[rev-vdW-DF2] solid Gd(C5HMe4)3 (C5HMe4 has SMILES Cc1c(C)c(C)[cH-]c1C), molecular crystal, space group R-3, 2 formula units per primitive cell, hypothetical packing copied from the Y analogue (remark: this method missed its lab check on differences between like compounds): change in zero-point energy on sublimation = -3.5 kJ/mol
[rev-vdW-DF2] solid Mn(C10H27Si3)(C9H21Si2) (C10H27Si3 has SMILES C[Si](C)(C)[C-]([Si](C)(C)C)[Si](C)(C)C, C9H21Si2 has SMILES C[Si](C)(C)C=C[CH-][Si](C)(C)C), molecular crystal, space group P-1, 2 formula units per primitive cell (remark: this method missed its lab check on differences between like compounds): change in zero-point energy on sublimation = -2.6 kJ/mol